Within r2SCAN meta-GGA, an In atom (bonded to 6 O; 2.52 Å from the defect) at interstitial H (charge -1; as a hydroxyl; nearest metals Zn at 2.2 Å, Zn at 2.3 Å, In at 2.5 Å, In at 2.6 Å and In at 2.7 Å) in amorphous InGaZnO4 (cooled at 270 K/ps) (remark: such values missed their lab check, which had only other elements; a learned potential made the glass; metals trap two of the electrons, and in HSE06 such forms are almost never as stable as charge +1; includes a lasting rearrangement of the glass; the sign means little, as η is near 1) is found to have a ¹¹⁵In C_Q of -101 MHz and a quadrupolar asymmetry of 0.90.